Computed values

- transition state of the gas-phase reaction Si(CH3)3(NHSi(CH3)3) + SiH3OH → Si(CH3)3(OSiH3) + Si(CH3)3(NH2), singlet path; second reactant: a molecular model of a lone silanol, in its smallest model; surface modeled: silica: ωB97X-D3(BJ) Si-N distance (breaking bond) 1.88 Å, order of the breaking silicon-nitrogen bond from Mayer analysis 0.79, H-O distance (breaking bond) 1.54 Å, order of the breaking hydrogen-oxygen bond from Mayer analysis 0.17, incipient Si–O bond distance 2.32 Å, Mayer bond order of the developing silicon–oxygen bond 0.32
- ordered Ga0.125Al0.875N in Cm, tantalum in an interstitial position, ordered alloy, chemical potentials referenced to the elemental phases: hybrid DFT (HSE06) (remark: a lower state may be missing; not converged with the cell's size; a hybrid suits this metal reservoir poorly; not checked against measurements) formation energy at the VBM for charge state 0 10.88 eV, formation energy at the VBM for charge state -1 14.76 eV
- gaseous Hf(SiMe3)Cl3⁻, doublet, anion of: trichloro(trimethylsilyl)hafnium: ωB97X-D3(BJ) largest chlorine–hafnium–silicon bond angle 127 degrees
- zinc-blende SiGe in F-43m, B on Ge's site next to a vacancy of Si, an ordered alloy, in its lowest form at each charge: hybrid DFT (HSE06) (remark: the spin is unsure; not checked against measurements) algebraically smallest eigenvalue of Pij, the elastic dipole tensor, in the -1 charge state with EF at the valence-band edge (positive if the crystal expands) -15.0 eV, elastic dipole P_mid (intermediate eigenvalue, positive for outward expansion of the crystal), charge -1, EF = VBM -15.0 eV, highest principal component of the elastic dipole tensor, P_max (charge state -1, Fermi level at the valence band maximum, positive for expansion of the host) -7.2 eV
- Si(100)-(2×1):H with one H per dimer atom, tetrakis(dimethylamido)hafnium adsorbed on a full inhibitor layer of butylphosphonic acid (bound by BuPO3H2 + H* → PC4H10O3* + H2; 5.1 per nm²), less one molecule per cell,, 10 Pa gas pressure, 1.18 nm² cell: transition-state theory on rev-vdW-DF2//r2SCAN+rVV10 (remark: not checked against measurements; with estimated vibrations) log₁₀ of the equilibrium fractional surface coverage of the undissociated molecule at 250 °C, reactions excluded -10.2
- bare copper(111), reaction HfCpCl3 → HfCl3* + C5H5* (HfCpCl3 = trichloro(cyclopentadienyl)hafnium), simulation cell cross-section 0.88 nm²: RPBE//r2SCAN+rVV10 (remark: r2SCAN+rVV10 missed its lab check on barriers) activation energy Ea referenced to the adsorbed state 1.25 eV, energy of the transition state with respect to the separated reactants 2.42 eV
- Ni3 Sn1 in Pmmn, (001) top surface, current along [100], single crystal, fully diffuse surfaces, setting with a < b: r2SCAN + a Boltzmann size-effect model (remark: not checked against measurements; its bulk resistivity comes from a calculation that missed its lab check) resistivity of a 5 nm wide square wire at 295 K 23.1 μΩ·cm, resistivity of a 10 nm wide square wire at 295 K 14.9 μΩ·cm, resistivity of a 20 nm wide square wire at 295 K 10.7 μΩ·cm
- gas-phase ion-pair formation e⁻ + SeMe(CF3) → Se(CF3)⁻ + CH3⁺ + e⁻: ωB97M-V//ωB97X-D3(BJ) (remark: not checked against measurements) thermochemical threshold Eth(0 K) 9.63 eV
- AsF2⁻ formation by gas-phase elimination of atomic F from AsF3⁻: ωB97M-V//ωB97X-D3(BJ) (remark: not checked against measurements) D(0 K) 4.45 eV
- beta-Ga2O3 in C2/m, Si on Ga's site, on the 4i site with 4 O neighbours at a mean 1.85 Å: r2SCAN with HSE06 band edges (remark: this method missed its lab check) maximum stable charge state 1 e, lowest stable charge state q 0.00 e
- cubic diamond (carbon), zinc interstitial migration, path: the lowest for long-range travel, charge +2: DFT (PBEsol) migration energy 0.62 eV
- amorphous In-Ga-Zn oxide (In:Ga:Zn = 5:1:3), In atom (neighbours O at 2.05, 2.16, 2.18, 2.29 and 2.38 Å; nearest metal Zn at 3.13 Å; 2.13 Å from the defect) at an O vacancy (charge +1; the missing O was bonded to 4 In; nearest metals In at 1.9 Å, In at 2.1 Å, In at 2.1 Å, In at 2.5 Å and Zn at 3.2 Å): HSE06 on r2SCAN geometries (remark: a learned potential made the glass; the structure isn't a minimum in HSE06; it may ionize in a larger cell; this form is never the stable one in HSE06) local s spin magnetization inside the PAW sphere 0.036 electrons, on-site p spin magnetisation within the PAW radius 0.019 electrons, d-orbital spin population in the atom's PAW sphere 0.006 electrons
- clean Cu2O(111), ordered monolayer of the carboxylic acid C7H5F9O2 (R-COOH → RCOO* + H*, R = 1H,1H,2H,2H-perfluorohexyl, H* on a surface anion): optB88-vdW on rev-vdW-DF2 geometries (remark: not checked against measurements; a non-stoichiometric surface may be more stable; a small difference, which magnifies errors; at one density or more, protons moved, so the layer isn't quite the equation's product; at one density or more, includes a rearrangement of the surface) grafting energy per additional molecule between grafting densities of 1.61 and 2.15 nm⁻² (negative = favourable) -1.7 eV, grafting energy per additional molecule between grafting densities of 2.15 and 3.23 nm⁻² (negative = favourable) -2.3 eV
- Ag3 Sb1 in Pmmn, r²SCAN geometry, a < c < b setting: LAK + Boltzmann transport with a constant mean free path (remark: not checked against measurements) transverse orbital magnetoresistance Δρ/ρ at Bλ = 100 T nm (averaged over three axes) 4.8 %, transverse orbital magnetoresistance Δρ/ρ at Bλ = 1000 T nm (averaged over three axes) 130 %, orbital Δρ∥/ρ0 averaged over three axes at Bℓ = 100 T·nm 1.9 %, orbital Δρ∥/ρ0 averaged over three axes at Bℓ = 1000 T·nm 28 %
- (0001) facet of LaF3, reaction La* + 3 F* + 2 iPrOH(g) → La vacancy + LaF(OiPr)2(g) + 2 HF(g) at a top La atom (originally bonded to 9 F), 1.33 nm^2 surface supercell: ωB97M-V//r2SCAN+rVV10 (remark: r2SCAN+rVV10 missed its lab check on which materials etch) overall reaction energy per atom removed 7.77 eV
- amorphous Si2N2O with 1.7 NH2, 3.4 OH and 3.4 NH per nm², SiH3Cl adsorbed, 1.18 nm² cell, gas at 10 Pa: transition-state theory on rev-vdW-DF2//r2SCAN+rVV10 (remark: not checked against measurements; one patch of a glass that a learned potential made; the slab has a lower form) log₁₀ of the equilibrium fractional surface coverage of the undissociated molecule at 250 °C, reactions excluded -8.7
- Sn(NEtMe)4 adsorbed on hydroxylated α-Al2O3(0001), with 15.3 bridging OH per nm², adsorbed as the whole molecule, 0.73 per square nanometre: RPBE-D3//r2SCAN+rVV10 (remark: not checked against measurements) adsorption energy, defined as E(adsorbate/surface) − E(surface) − E(free adsorbate) -1.16 eV
- tetragonal (P42/nmc) Hf0.5Zr0.5O2 with Al on 6.25% of the cation sites, Gd on 6.25% of the cation sites and compensating vacancies on 3.12% of the O sites, stress-free, one quasi-random Hf14Zr14Al2Gd2O62 cell: r2SCAN+rVV10 (remark: the tetragonal cell is distorted, and is tetragonal only on average) theoretical density 7.961 g/cc, effective polar optical phonon frequency 270 1/cm
- methylated amorphous SiO2 (a model of SiOCH), with 2.8 Si-CH3 and 1.4 OH per nm², reaction O-H* + Mo(NMe2)4 → O-Mo(NMe2)3* + HNMe2 (Mo(NMe2)4 = tetrakis(dimethylamido)molybdenum), 1.45 nm² cell, gas at 10 Pa: transition-state theory on ωB97M-V//r2SCAN+rVV10 (remark: r2SCAN+rVV10 missed its lab check on sticking probabilities; its electronic state is in doubt; one patch of a glass that a learned potential made; the slab may have a lower form) log10 of the backward rate constant (s⁻¹) at 250 °C 9.8
- the reaction NH2* → NH* + H* on Ni/Si-terminated NiSi(111): r2SCAN+rVV10//rev-vdW-DF2 (remark: not checked against measurements) energy change of the surface reaction, each species adsorbed on its own -0.29 eV
- cassiterite (stannic oxide), gallium substituting for tin, charge-state-specific ground-state geometry: hybrid DFT (HSE06) (remark: not checked against measurements) trap level Et − Ev (+/0) 0.37 eV, dε(+1/0)/dP, referenced to the VBM -9 meV/GPa, pressure dependence of the (+1/0) level depth below EC, d(EC − ET)/dP 64 meV/GPa
- sulfur-doped R3m InGaZnO4 with a dopant concentration of 3.1×10²¹ cm⁻³ (6.25% of the oxygen sites), crystal with Ga and Zn in separate layers, periodic array of neutral dopants, site beside 1 Ga and 3 Zn, at the undoped r2SCAN lattice, site symmetry 3m, no spin-orbit coupling: LAK on r2SCAN geometries (remark: not checked against measurements; another form is close in energy, and other methods may prefer it) change in VBM energy due to doping, with the host atom cores as reference 0.347 eV, unfolded spectral weight of the valence band maximum 64 %, S character at the top of the valence band 26 %, CBM energy of the doped crystal relative to the pristine CBM, after alignment at the host cores 0.193 eV, conduction-band-edge spectral weight after doping 94 %, S character at the bottom of the conduction band 2.4 %
- HfSiO4 in I41/amd, vacancy of Hf, net spin 1 μB at charge +1 and 0 μB at charge 0: HISS (remark: such values missed their lab check) lattice relaxation energy in charge state +1, starting from the relaxed structure of charge state 0 1.57 eV, Huang–Rhys S of the final charge state +1 after a vertical transition at the geometry of charge state 0 38, effective vibrational energy ħΩ of the charge +1 state along the +1/0 configuration coordinate 37 meV, lattice relaxation energy in charge state 0, starting from the relaxed structure of charge state +1 1.68 eV, Huang–Rhys S of the final charge state 0 after a vertical transition at the geometry of charge state +1 34, effective vibrational energy ħΩ of the charge 0 state along the +1/0 configuration coordinate 45 meV
- the gas-phase abstraction SiH3N(CH3)2 + CH3 → SiH2N(CH3)2 + CH4: transition-state theory with Eckart tunneling on CCSD(T)//ωB97X-D3(BJ) (remark: this method's rates of abstraction were about tenfold off measurements) log10 of the high-pressure-limit rate constant (cm³ molecule⁻¹ s⁻¹) at 100 °C -17.2, log10 of the high-pressure-limit rate constant (cm³ molecule⁻¹ s⁻¹) at 200 °C -16.3, log10 of the high-pressure-limit rate constant (cm³ molecule⁻¹ s⁻¹) at 300 °C -15.6, log10 of the high-pressure-limit rate constant (cm³ molecule⁻¹ s⁻¹) at 400 °C -15.0